Task: estimate the HSE06 on r2SCAN+rVV10 geometries result for 6-layer AbACaCAbABcBCaCAbA WS2 (stacking order: bottom → top, anions: uppercase) (remark: not checked against measurements).
Answer: Γ-point valence band edge referenced to the upper vacuum level -5.601 eV, VBM weight on layer 1 from the bottom 0.00 %, VBM weight on layer 2 from the bottom 4 %, VBM weight on layer 3 from the bottom 14 %, VBM weight on layer 4 from the bottom 32 % and VBM weight on layer 5 from the bottom 38 %

Task: estimate the RPBE at r2SCAN's lattice result for a pair made of substitutional tin on the zinc site and substitutional nitrogen on the oxygen site in wurtzite ZnO (charge +1, Cs symmetry, local vibrational mode: the only one found about its light atoms, mainly a stretch of Sn-N) (remark: its lab check passed, but had no case like this).
Answer: vibrational frequency in the harmonic approximation 705 cm⁻¹

Q: What does HSE06 give for substitutional silicon on the tellurium site in CdMg3Te4 (P-43m) (atomically ordered alloy) (remark: a further charge may be stable)?
A: The lower limit of the stable charge states is -2 e.

Task: estimate the rev-vdW-DF2 result for SiF3 on Ir(100) (remark: this method missed its lab check).
Answer: E_form (ref. HF(g), SiH4(g), H2(g)) -5.21 eV

Q: What does r2SCAN+rVV10 give for N-covered (11.5 per nm²) rearranged C54-TiSi2(001), starting from the bare surface (lateral cell area of 1.57 nm²) (remark: a rebuilt layer, which a real surface needn't reach; from a provisional projection)?
A: The average ICOHP per N–Si bond, added N bound to 2 Si and 1 Ti is -8.52 eV, the mean nitrogen–silicon bond order ICOBI for newly added nitrogen bonded to 2 silicon and 1 titanium is 0.85, the mean Ti–N ICOHP for added N bonded to 2 Si and 1 Ti is -3.88 eV and the mean Ti–N bond order ICOBI for added N bonded to 2 Si and 1 Ti is 0.70.

Task: estimate the transition-state theory on r2SCAN+rVV10 result for the reaction P=O + H2 → P(H)-OH of one molecule with one P=O bond in BPSG oxide with atomic ratios B/Si = 3/14 and P/Si = 2/14 (simulation cell Si28B6P4O75) (at one 1.46 Å bond picked for a low transition state, with the attacked P bonded to O at 1.46, O at 1.55, O at 1.57 and O at 1.57 Å, and the double bond's O to 1 P) (remark: not checked against measurements; the glass is a bond-switching model; may be several orders of magnitude too high; the highest of 2 saddles; rough, as the saddle's unstable mode wasn't resolved; a higher saddle may lie on the way; no tunnelling or back reaction).
Answer: log10(k/s⁻¹) at 25 °C, with the molecule already next to the bond -11.2 and log10 of the reaction rate per bond in s⁻¹ at 25 °C, in equilibrium with the gas at 1 bar -22.1

Q: What does rev-vdW-DF2 give for SiH2Cl on Co/Si-terminated CoSi(100) with preadsorbed Cp (1.9 nm⁻²) (simulation cell of 1.56 nm² in the surface plane)?
A: The shortest Si-Co distance (adsorbate Si, surface Co) is 2.25 Å, the shortest adsorbate-surface Si-Si bond length is 2.70 Å, the shortest H-Co distance (adsorbate H, surface Co) is 1.58 Å, the maximum Si–H bond distance in the adsorbate is 1.77 Å and the length of the Si–Cl bond in the adsorbed state is 2.15 Å.

Q: What does r2SCAN give for a pair made of hydrogen at an interstitial site and a missing tellurium atom in zinc-blende CdTe (F-43m) (charge -1, C2v symmetry, atom: the defect's H, with 2 Cd as neighbours) (remark: the cell may be too small)?
A: The highest local vibrational mode (LVM) frequency with only this atom allowed to move is 1215 cm⁻¹, the middle principal Einstein frequency of the atom with the rest of the lattice held fixed is 571 cm⁻¹ and the Einstein wavenumber along the softest principal axis (all other atoms fixed) is 481 cm⁻¹.

Task: estimate the optB86b-vdW on r2SCAN geometries result for vacancy-assisted germanium migration in ZrSi2 (Cmcm) (replacing Si, paired with a vacancy on the Si sublattice, axis lengths c < a < b) (remark: not checked against measurements).
Answer: binding energy of the solute–vacancy pair (positive values mean binding) 0.09 eV

Q: What does r2SCAN on HSE06 geometries give for a substitutional copper atom in Ge-I (at the measured lattice, charge 0, spin 1/2, about Cs symmetry, nucleus: Ge with 1 Cu at 2.36 Å and 3 Ge at 2.43 to 2.48 Å, 2.36 Å from the atom with the most spin, mean of 2 alike) (remark: probably depends on the cell's size; sensitive to the k-mesh)?
A: The Voronoi spin population of the atom is 0.107 electrons.

Q: What does PBE0-D3(BJ)//ωB97X-D3(BJ) give for the pre-reaction complex of the gas-phase ligand exchange MoO2(C2H5)Cl + Zn(C2H5)2 → MoO2(C2H5)2 + Zn(C2H5)Cl (2S+1 = 1) (remark: not checked against measurements)?
A: The ΔH(298 K) relative to separated reactants is -23.0 kJ mol⁻¹.

Task: estimate the r2SCAN result for Ti diffusing along the Σ7 (321) grain boundary with symmetric tilt about [-111] in face-centred cubic Rh (remark: this method missed its lab check).
Answer: Em(Ti_Rh–V_Rh) along [-111] 0.94 eV, Em(Ti_Rh–V_Rh) along [1-45] 1.02 eV, activation energy for migration of the Ti interstitial or interstitialcy along [-111] 1.37 eV and activation energy for migration of the Ti interstitial or interstitialcy along [1-45] 1.37 eV

Task: estimate the RPBE//r2SCAN+rVV10 result for the reaction O-H* + O-HfCl3* → (O)2HfCl2* + HCl (later ligand exchange; following O-H* + HfCl4 → O-HfCl3* + HCl; the grafted Hf is bonded to one O and two OH of the surface) on hydroxylated alpha-Al2O3 (0001) surface with 15.3 bridging OH groups per square nanometre (1.37 nm² slab cell) (remark: r2SCAN+rVV10 missed its lab check on barriers; a lower path may exist; the path ends above the lowest product, and the step's own rise may be far lower).
Answer: maximum uphill energy along the full pathway through desorption, from any state to any later one 1.67 eV

Task: estimate the r2SCAN+rVV10 result for the reaction OH* + N2H4 → NHNH2* + H2O (surface group's replacement) on hydroxylated m-HfO2(-111) (2.3 terminal OH nm⁻², 2.3 bridging OH nm⁻²) (periodic cell with a 1.31 nm² cross section).
Answer: top of the slab's occupied states referenced to vacuum before the step -7.02 eV, E_LUMO − E_vac of the slab before reaction -2.18 eV, E_HOMO (slab, vs. vacuum, after reaction, any gas product removed) -5.27 eV and slab LUMO energy relative to vacuum after the reaction step (any gaseous product removed) -1.57 eV

Q: What does TASK give for a regular O atom (as a self-trapping site) near the interface of SiO2 on the polar faces of 4H-SiC (1.0 Å into the amorphous SiO2 from interface 1, the Si face (0001) of 4H-SiC against SiO2, site bonded to 2 Si) (remark: one site in one model; shallow levels aren't counted)?
A: The energetically favoured defect charge q throughout the energy gap of 4H-SiC is 0.00 e.

Q: What does HSE06 give for a pair made of substitutional yttrium on the zirconium site and substitutional scandium on the zirconium site in baddeleyite (ZrO2) (charge -1, spin 1/2, about C1 symmetry, nucleus: Zr with 7 O at 2.06 to 2.29 Å, 4.88 Å from the atom with the most spin) (remark: this charge is never the stable one)?
A: The ⁹¹Zr quadrupole coupling constant CQ is -23.2 MHz, the electric field gradient asymmetry parameter is 0.30 and the Voronoi spin population of the atom is 0.000 electrons.

Q: What does HSE06 on r2SCAN+rVV10 geometries give for wurtzite ZnO doped with Sn (4.17% of cation sites), charge-compensated by cation vacancies (4.17% of cation sites) (σ = 0, Zn44Sn2O48 SQS (one configuration), lowest path found for P reversal of 48 f.u., no constraint on the path) (remark: not checked against measurements)?
A: The barrier height for polarization switching is 39.8 meV per formula unit.

Q: What does PBEsol on r2SCAN geometries give for interstitial Rh in amorphous As2Se3 (lowest-energy site per supercell, averaged over supercells) (remark: not checked against measurements; a learned potential made the glass; the guest binds to a flaw of the glass in some cells)?
A: The (3+/1+) CTL above the VBM is 0.12 eV and the (1+/1-) CTL above the VBM is 0.46 eV.

Q: What does PBEsol give for antipolar o-HfO2 (Pbca) with 9.38% of cation sites occupied by La and 9.38% by V (zero pressure, one Hf26La3V3O64 SQS) (remark: not checked against measurements; the polar phase is strongly distorted)?
A: The E − E_Pca2_1 is 25.5 meV per formula unit.

Q: What does PBEsol on r2SCAN geometries give for Ca on Ag's site in Ag (Fm-3m) (remark: not checked against measurements)?
A: The solution energy of Ca relative to bulk Ca is -0.68 eV.

Task: estimate the ωB97M-V/SMD//B3LYP-D4 result for TS1 in water for H3PO4 breaking the Si-O linkage of Si(CH3)(OH)2-OSiH3 (cluster model for a low-k organosilicate dielectric) (2 further explicit waters, etchant at 1 mol/L, associative path; at this point: Si-O forms).
Answer: Si–O(leaving group) Wiberg bond index 0.73, central Si atomic charge (IAO) 1.81 e, partial charge on the leaving oxygen from intrinsic atomic orbital analysis -1.01 e and Wiberg index of the developing Si···O bond 0.18

Q: What does HSE06 on r2SCAN geometries give for an O atom (bonded to 4 In; 3.99 Å from the defect) at interstitial H (charge -1; as a hydroxyl; nearest metals In at 2.6 Å, In at 2.7 Å, In at 2.9 Å, In at 3.2 Å and In at 3.2 Å) in a-In2O3 (remark: such values missed their lab check; a learned potential made the glass; metals trap two of the electrons, and in HSE06 such forms are almost never as stable as charge +1; includes a lasting rearrangement of the glass)?
A: The nuclear quadrupole coupling constant C_Q of ¹⁷O is 3.44 MHz.

Task: estimate the HISS result for Ge on Si's site near the interface of SiO2 on Si0.75Ge0.25(001) strained to Si (3.3 Å into the amorphous SiO2 from interface 2, at a site bonded to 4 O, Fermi level at the VBM of Si0.75Ge0.25, against Ge and Si) (remark: one site in one model; not checked against measurements).
Answer: defect formation energy E_f for q = 0 3.81 eV

Q: What does PBE0-D3(BJ) on r2SCAN+rVV10 geometries give for the reaction Si-C + HCl → Si-Cl + H-C of one molecule with one Si-C bond in amorphous Si42C10O64 cell representing H-free SiOC with 9 at.% C (Si–C 1.89 Å, one bond taken as typical, target Si linked to 3 O and 1 C, outgoing C linked to 4 Si at 107°/114°/117° to the bond) (remark: the glass is a bond-switching model)?
A: The theoretical band gap at Γ of the host cell before the molecule is added is 7.16 eV, the theoretical Eg (supercell, Γ, pre-reaction complex) is 7.20 eV, the theoretical HOMO–LUMO gap of the transition-state cell at Γ is 6.36 eV and the theoretical Γ-point band gap of the product supercell is 7.17 eV.